{"compound": "SnSe2 on PdS2", "method": "HSE06 with r2SCAN's spin-orbit shift", "calculated band gap E_g of PdS2 [eV]": 2.21, "calculated band gap E_g of SnSe2 [eV]": 1.45}
{"compound": "MoSeS/PtTeS van der Waals heterostructure", "method": "HSE06 with r2SCAN's spin-orbit shift", "calculated band gap E_g of PtTeS [eV]": 1.23, "calculated band gap E_g of MoSeS [eV]": 1.94}